Computed values

D022 TaAl₃(100) slab, d_slab = 3.8 Å by PET-MAD-S 1.6 (machine-learned potential) → surface energy σ 2.1 J/m2
Pb₂SnSeTe₂(100) slab (Imm2, no. 44), d_slab = 4.4 Å by r2SCAN → surface energy σ 0.2 J/m2
C49 TiSi2 (Cmcm), (001) surface, 3.6 Å film by PET-MAD-S 1.6 (machine-learned potential) → surface energy σ 1.8 J/m2
marcasite-type RuAs2 (Pnnm), (100) surface, 10.9 Å film by PET-MAD-S 1.6 (machine-learned potential) → surface energy σ 2.1 J/m2